LDA predicts that a free-standing 2D crystal of BiP2V3C6 (remark: doubtful) has an E_vac − E_CBM of 5.94 eV.